According to scalar-relativistic ωB97M-V, the Mn–Lu pair (neutral atoms, isolated) (lowest electronic state found, relative to the separated-atom limit) (remark: not checked against measurements) has an interaction energy (0.3 Å apart) of 9792.0 eV, an interaction energy (0.35 Å apart) of 6501.2 eV, an interaction energy (0.4 Å apart) of 4397.0 eV, an interaction energy (0.45 Å apart) of 3041.3 eV, an interaction energy (0.5 Å apart) of 2160.6 eV and an interaction energy (0.6 Å apart) of 1159.6 eV. At the scalar-relativistic CCSD(T) level, an isolated pair of neutral Sc and Ni atoms (lowest electronic state found, relative to the separate atoms) (remark: not checked against measurements) shows an interaction energy (0.6 Å apart) of 547.4 eV, an interaction energy (0.7 Å apart) of 295.3 eV, an interaction energy (0.8 Å apart) of 169.2 eV, an interaction energy (0.9 Å apart) of 101.0 eV, an interaction energy (1 Å apart) of 60.62 eV and an interaction energy (1.1 Å apart) of 35.59 eV. According to scalar-relativistic MP2, an isolated pair of neutral Ni and Y atoms (lowest electronic state found, relative to the separate atoms) (remark: not checked against measurements) has an interaction energy (0.8 Å apart) of 298.6 eV and an interaction energy (0.9 Å apart) of 172.1 eV. According to scalar-relativistic CCSD(T), the V–Co pair (neutral atoms, isolated) (lowest electronic state found, relative to the separated-atom limit) (remark: not checked against measurements) has an interaction energy (1.8 Å apart) of 0.064 eV. At the scalar-relativistic CCSD(T) level, an isolated pair of neutral B and Na atoms (lowest electronic state found, relative to the separate atoms) (remark: not checked against measurements) shows an interaction energy (0.05 Å apart) of 11364.9 eV, an interaction energy (0.07 Å apart) of 7280.5 eV, an interaction energy (0.1 Å apart) of 4361.3 eV, an interaction energy (0.125 Å apart) of 3069.8 eV, an interaction energy (0.15 Å apart) of 2257.2 eV and an interaction energy (0.2 Å apart) of 1343.4 eV. According to scalar-relativistic LDA, the Br–Ir pair (neutral atoms, isolated) (lowest electronic state found, relative to the separated-atom limit) (remark: not checked against measurements; lacks spin-orbit coupling, which matters here) has an interaction energy (1.8 Å apart) of -0.907 eV, an interaction energy (2 Å apart) of -3.685 eV and an interaction energy (2.2 Å apart) of -4.291 eV. At the scalar-relativistic LDA level, the He–Be pair (neutral atoms, isolated) (lowest electronic state found, relative to the separated-atom limit) (remark: not checked against measurements) shows an interaction energy (0.05 Å apart) of 1803.3 eV, an interaction energy (0.07 Å apart) of 1174.8 eV, an interaction energy (0.1 Å apart) of 724.9 eV, an interaction energy (0.125 Å apart) of 528.0 eV, an interaction energy (0.15 Å apart) of 403.6 eV and an interaction energy (0.2 Å apart) of 259.6 eV. According to scalar-relativistic MP2, the O–Sr pair (neutral atoms, isolated) (lowest electronic state found, relative to the separated-atom limit) (remark: not checked against measurements) has an interaction energy (1 Å apart) of 42.29 eV, an interaction energy (1.1 Å apart) of 23.99 eV, an interaction energy (1.2 Å apart) of 13.11 eV, an interaction energy (1.3 Å apart) of 6.365 eV, an interaction energy (1.4 Å apart) of 1.985 eV and an interaction energy (1.5 Å apart) of -0.909 eV.